Computed values

We ran transition-state theory on optB88-vdW//r²SCAN+rVV10 on bis(ethylcyclopentadienyl)ruthenium adsorbed on bare amorphous HfO2 (1.19 nm² cell, gas at 10 Pa) (remark: not checked against measurements; crowded by its periodic images; one patch of a glass that a learned potential made) and found that its log10(equilibrium coverage) of the molecularly adsorbed species at 250 °C, as a fraction of sites and with reactions neglected is -0.3.
When SiH3(NSi2H6) adsorbed on a full inhibitor layer of butanethiol (bound by BuSH → C4H9S* + ½ H2; 5.6 per nm²) on bare TiN(100) (1.78 nm² cell, gas at 10 Pa) is calculated with transition-state theory on optB88-vdW//r²SCAN+rVV10 (remark: not checked against measurements; the reference layer relaxed to a lower form; with estimated vibrations), the log10(equilibrium coverage) of the molecularly adsorbed species at 250 °C, as a fraction of sites and with reactions neglected is -8.4.
When Co(CO)3(NO) adsorbed on a full inhibitor layer of (dimethylamino)trimethylsilane (bound by SiMe3(NMe2) + H* → SiC3H9* + C2H7N; 2.8 per nm²), less one molecule per cell, on amorphous SiO2 surface with an OH density of 4.1 nm⁻² (1.45 nm² surface unit cell, gas-phase pressure of 10 Pa) is calculated with transition-state theory on r²SCAN+rVV10 (remark: not checked against measurements; one patch of a glass that a learned potential made; the slab has a lower form; with estimated vibrations), the log10(equilibrium coverage) of the molecularly adsorbed species at 250 °C, as a fraction of sites and with reactions neglected is -7.7.
We ran transition-state theory on optB88-vdW//r²SCAN+rVV10 on (cyclopentadienyl)trimethoxohafnium adsorbed on a full inhibitor layer of acetic acid (bound by AcOH → C2H3O2* + ½ H2; 7.4 per nm²), less one molecule per cell, on clean (110) facet of W (1.48 nm² surface unit cell, gas-phase pressure of 10 Pa) (remark: not checked against measurements; with estimated vibrations) and found that its log10(equilibrium coverage) of the molecularly adsorbed species at 250 °C, as a fraction of sites and with reactions neglected is -9.6.
We ran transition-state theory on rev-vdW-DF2//r²SCAN+rVV10 on HfCl4 adsorbed on a full inhibitor layer of 1,3-diisopropylimidazol-2-ylidene (bound by IiPr → IiPr*; 1.3 per nm²), less one molecule per cell, on clean (111) facet of Cu (1.48 nm² surface unit cell, gas-phase pressure of 10 Pa) (remark: not checked against measurements; with estimated vibrations) and found that its log10(equilibrium coverage) of the molecularly adsorbed species at 250 °C, as a fraction of sites and with reactions neglected is -2.7.
We ran transition-state theory on rev-vdW-DF2//r²SCAN+rVV10 on H2 adsorbed on a full inhibitor layer of butyltrihydroxysilane (bound by Si(nBu)(OH)3 → SiC4H11O3* + ½ H2; 5.1 per nm²) on clean (0001) facet of Ru (1.57 nm² surface unit cell, gas-phase pressure of 10 Pa) (remark: r2SCAN+rVV10 missed its lab check on layers' densities and losses) and found that its log10(equilibrium coverage) of the molecularly adsorbed species at 250 °C, as a fraction of sites and with reactions neglected is -10.0.
When Mo(CO)6 adsorbed on a full inhibitor layer of octylphosphonic acid (bound by OctPO3H2 → OctPO3H2*; 4.5 per nm²), less one molecule per cell, on amorphous Al2O3 surface with an OH density of 7.2 nm⁻² (1.11 nm² surface unit cell, gas-phase pressure of 10 Pa) is calculated with transition-state theory on ωB97M-V//r²SCAN+rVV10 (remark: not checked against measurements; one patch of a glass that a learned potential made; the reference layer relaxed to a lower form; the slab has a lower form; with estimated vibrations), the log10(equilibrium coverage) of the molecularly adsorbed species at 250 °C, as a fraction of sites and with reactions neglected is -6.7.
When H2 adsorbed on amorphous MoO3 with 4.1 OH per nm² (a model of molybdenum's native oxide), carrying the product of O-H* + Mo(NtBu)2(NMe2)2 → O-Mo(NtBu)2(NMe2)* + HNMe2 (1.46 nm² cell, gas at 10 Pa) is calculated with transition-state theory on HSE06-D3(BJ)//r²SCAN+rVV10 (remark: not checked against measurements; one patch of a glass that a learned potential made), the log10(equilibrium coverage) of the molecularly adsorbed species at 250 °C, as a fraction of sites and with reactions neglected is -7.6.
We ran transition-state theory on optB88-vdW//r²SCAN+rVV10 on MoO2Cl2 adsorbed on a full inhibitor layer of aniline (bound by aniline + OH* → C6H6N* + H2O; 3.3 per nm²) on (0001)-oriented hexagonal La2O3 with a hydroxyl-terminated surface carrying 10.0 OH sites per nm² (1.20 nm² surface unit cell, gas-phase pressure of 10 Pa) (remark: not checked against measurements; the slab has a lower form; the surface has many forms, and lower ones may exist; with estimated vibrations) and found that its log10(equilibrium coverage) of the molecularly adsorbed species at 400 °C, as a fraction of sites and with reactions neglected is -6.7.
When RuO4 adsorbed on Si0.5Ge0.5(100) with Si-OH and Ge-H on every dimer, zigzagging between the two sides of the row (1.22 nm² surface unit cell, gas-phase pressure of 10 Pa) is calculated with transition-state theory on rev-vdW-DF2//r²SCAN+rVV10 (remark: not checked against measurements; a lower, reacted state exists; an electron probably moves on adsorption; one random arrangement of the alloy), the log10(equilibrium coverage) of the molecularly adsorbed species at 250 °C, as a fraction of sites and with reactions neglected is -5.3.